First-principles data

formula	case	method	remark	result
hydroxylated (-111) surface of monoclinic HfO2 with 2.3 terminal and 2.3 bridging OH groups per nm²	Cl atom (in Cl2OV; bonded to V, and to Hf of the surface) of the adsorbed product of the step O-H* + VOCl3 → O-VOCl2* + HCl, adsorbed at a surface density of 0.76 × 10¹⁴ per cm²	PBEsol ΔSCF on r2SCAN+rVV10 geometries	not checked against measurements; the product may have lower forms	Cl 2p3/2 core-level shift (CLS) from the line of Cl bound to V in gas-phase VOCl3 -2.43 eV
bare (111)-oriented iridium surface	Cl atom (bonded to 3 Ir of the surface) of the adsorbed product of the step TaCl5 → TaCl4* + Cl*, adsorbed at a surface density of 0.98 × 10¹⁴ per cm²	PBEsol ΔSCF on r2SCAN+rVV10 geometries	not checked against measurements; the product may have lower forms	ΔEB(Cl 2p3/2) + Φ(adsorbate-free surface), relative to the average over 5 Cl bonded to Ta in gaseous TaCl5 -1.47 eV